First-principles data

Within rMS-RPBEl, InCd2AgSe2S2 in Fmm2 is found to have a mean electron mass of 0.10 m_e. Within HSE06, ordered GaP0.4As0.4Sb0.2 in R3m is found to have a mean electron mass of 0.09 m_e. Within WC, Al3BP3As in Pmm2 is found to have a mean electron mass of 0.30 m_e. Ge5Si7 in P3m1 was studied in PBEsol, where its mean electron mass equals 0.27 m_e. Within WC, Al3PAs2 in I-4m2 (remark: doubtful) is found to have a mean electron mass of 0.32 m_e. SnBa2OS3 in Immm was studied in optB88-vdW, where its mean electron mass equals 0.24 m_e. Within r2SCAN, Hg3Mg4Se7 in R3 is found to have a mean electron mass of 0.15 m_e. ordered Hg0.25Mg0.75S0.75Se0.25 in R3m was studied in PBEsol, where its mean electron mass equals 0.16 m_e. Within PBEsol+D3, ordered Mg0.5Zn0.5Se0.5Te0.5 in R3m is found to have a mean electron mass of 0.12 m_e. Cs2AuCuSe2 in C2/m was studied in PBEsol, where its mean electron mass equals 0.34 m_e. Within PBEsol, MgBa3C4N8 in R-3m is found to have a mean electron mass of 0.58 m_e. Within TPSS, Al3AsSb2 in P3m1 is found to have a mean electron mass of 0.11 m_e. Hg4Mg2Se3S3 in P1 was studied in rSCAN, where its mean electron mass equals 0.09 m_e. Within HISS, ordered CuIn0.5Al0.5Se0.5S1.5 in P1 is found to have a mean electron mass of 0.22 m_e. Within r²SCAN+SOC, Zr3S5Te in P31m is found to have a mean electron mass of 0.65 m_e. Within LDA, Cs2RbInF6 in R-3 is found to have a mean electron mass of 0.50 m_e.